DFT results

Crystal & Space group & Case & Theory & Midgap formation energy [eV] \\
\hline
CdZnGe2P4 & I-4 & Zn on Cd's site, in the growth that favours it most & r2SCAN with HSE06 band edges & -0.03 \\
AgCuS & Pnma & Ag vacancy, in the growth that favours it most & r2SCAN with HSE06 band edges & 0.07 \\